Crystal  Symmetry  System  Theory  Distance from Cu to its nearest atom (in the bulk, charge -1) [Å]  Löwdin charge of Cu (in the bulk, charge -1) [e]  Hirshfeld moment of Cu (in the bulk, charge -1) [μB]
hexagonal carborundum  P63mc  Cu on Si's site at the Si core of the basal 90° Shockley partial, 4H polytype, Burgers vector 1/3⟨1-100⟩, line along ⟨11-20⟩, glide plane (0001), core structure: glide set, with the single-period reconstruction, one defect per 12.3 Å of line  r²SCAN  1.99  1.12  0.62